Simulation summary

amorphous Ga-Zn mixed oxide with a molar Ga-to-Zn ratio of 2:1, Ga atom (neighbours O at 1.86, 1.87, 1.94, 1.95 and 2.21 Å; nearest metal Ga at 2.73 Å; 2.01 Å from the defect) at an O vacancy holding one H (charge 0; as H on metal; the missing O was bonded to 2 Ga and 1 Zn; nearest metals Ga at 1.9 Å, Ga at 2.0 Å, Zn at 2.1 Å, Ga at 2.6 Å and Zn at 3.1 Å) by DFT (r2SCAN) (remark: not checked against measurements; a learned potential made the glass; this method's Ga and In couplings were 30 to 70% too small in two measured radicals; the isotropic part lacks core polarization; this form is never the stable one in HSE06) -> ⁶⁹Ga isotropic hyperfine coupling constant 97.0 MHz, smallest-magnitude principal component of the ⁶⁹Ga HFC tensor 93.0 MHz, ⁶⁹Ga HFC tensor principal value of intermediate magnitude 94.0 MHz, largest-magnitude principal component of the gallium-69 hyperfine interaction 104 MHz